Boltzmann equation in the hybrid HSE06 predicts that CoAl5(BO3)6 (#14) has a max/min LTC anisotropy at 300 K (DFT-HSE06 + BTE) of 1.36, a phonon thermal conductivity κph in the direction where it is lowest, from the Boltzmann equation with HSE06 at 300 K of 25.47 W m⁻¹ K⁻¹ and a mean frequency-normalised phonon linewidth at 300 K from HSE06 Boltzmann transport of 0.55 %.
Boltzmann equation in the hybrid HSE06 gives Mg2Al3CrS8 (#166) (remark: without scattering by spins) a max/min LTC anisotropy at 300 K (DFT-HSE06 + BTE) of 1.17, a phonon thermal conductivity κph in the direction where it is lowest, from the Boltzmann equation with HSE06 at 300 K of 12.08 W m⁻¹ K⁻¹ and an average lattice thermal conductivity at 300 K (HSE06) of 12.74 W m⁻¹ K⁻¹.
Boltzmann equation in the hybrid HSE06 gives ZnMnS2 (#33) (remark: without scattering by spins) a max/min LTC anisotropy at 300 K (DFT-HSE06 + BTE) of 1.03, a lowest principal lattice thermal conductivity κ_lat at T = 300 K with the HSE06 hybrid functional of 21.1 W m⁻¹ K⁻¹ and an orientationally averaged κph at T = 300 K from the BTE with HSE06 force constants of 21.35 W m⁻¹ K⁻¹.
Boltzmann equation in the hybrid HSE06+D3 predicts that AuSbS2 (#14) (remark: relaxed again to a b axis 10% shorter than its try's) has a max/min LTC anisotropy at 300 K (DFT-HSE06 + BTE) of 3.38, a κC/(κP + κC) at 300 K (phonon BTE, HSE06) of 7.00 %, a mean frequency-normalised phonon linewidth at 300 K from HSE06 Boltzmann transport of 3.40 %, a phonon thermal conductivity κph in the direction where it is lowest, from the Boltzmann equation with HSE06 at 300 K of 0.89 W m⁻¹ K⁻¹ and an average lattice thermal conductivity at 300 K (HSE06) of 1.89 W m⁻¹ K⁻¹.
Boltzmann equation in the hybrid HSE06 predicts that V2O3F (#63) (remark: without scattering by spins) has a max/min LTC anisotropy at 300 K (DFT-HSE06 + BTE) of 1.99, a phonon thermal conductivity κph in the direction where it is lowest, from the Boltzmann equation with HSE06 at 300 K of 12.31 W m⁻¹ K⁻¹ and an average lattice thermal conductivity at 300 K (HSE06) of 19.46 W m⁻¹ K⁻¹.
Boltzmann equation in the hybrid HSE06 gives BaCo2(AsO4)2 (#148) (remark: without scattering by spins) a max/min LTC anisotropy at 300 K (DFT-HSE06 + BTE) of 2.19, a phonon thermal conductivity κph in the direction where it is lowest, from the Boltzmann equation with HSE06 at 300 K of 1.04 W m⁻¹ K⁻¹ and an average lattice thermal conductivity at 300 K (HSE06) of 1.9 W m⁻¹ K⁻¹.
Boltzmann equation in the hybrid HSE06 gives VS (#194) (remark: without scattering by spins) a max/min LTC anisotropy at 300 K (DFT-HSE06 + BTE) of 1.13, a phonon thermal conductivity κph in the direction where it is lowest, from the Boltzmann equation with HSE06 at 300 K of 24.04 W m⁻¹ K⁻¹ and an average lattice thermal conductivity at 300 K (HSE06) of 25.1 W m⁻¹ K⁻¹.
Boltzmann equation in the hybrid HSE06 gives Ba2CuO3 (#71) (remark: without scattering by spins) a max/min LTC anisotropy at 300 K (DFT-HSE06 + BTE) of 1.26, a phonon thermal conductivity κph in the direction where it is lowest, from the Boltzmann equation with HSE06 at 300 K of 4.76 W m⁻¹ K⁻¹ and an average lattice thermal conductivity at 300 K (HSE06) of 5.25 W m⁻¹ K⁻¹.
Boltzmann equation in the hybrid HSE06 gives Ba2NbVO6 (#139) (remark: without scattering by spins) a max/min LTC anisotropy at 300 K (DFT-HSE06 + BTE) of 1.18, a phonon thermal conductivity κph in the direction where it is lowest, from the Boltzmann equation with HSE06 at 300 K of 5.93 W m⁻¹ K⁻¹, an orientationally averaged κph at T = 300 K from the BTE with HSE06 force constants of 6.65 W m⁻¹ K⁻¹ and a directionally averaged HSE06 κL at 300 K with 50 nm grains of 4 W m⁻¹ K⁻¹.
Boltzmann equation in the hybrid HSE06 gives ScCr(BO3)2 (R-3) (remark: without scattering by spins) a max/min LTC anisotropy at 300 K (DFT-HSE06 + BTE) of 1.27, a phonon thermal conductivity κph in the direction where it is lowest, from the Boltzmann equation with HSE06 at 300 K of 21.23 W m⁻¹ K⁻¹ and an average lattice thermal conductivity at 300 K (HSE06) of 25.0 W m⁻¹ K⁻¹.
Boltzmann equation in the hybrid HSE06 gives MgCrV(PO4)2F2 (#2) (remark: without scattering by spins) a max/min LTC anisotropy at 300 K (DFT-HSE06 + BTE) of 1.91, a phonon thermal conductivity κph in the direction where it is lowest, from the Boltzmann equation with HSE06 at 300 K of 6.19 W m⁻¹ K⁻¹ and an orientationally averaged κph at T = 300 K from the BTE with HSE06 force constants of 8.70 W m⁻¹ K⁻¹.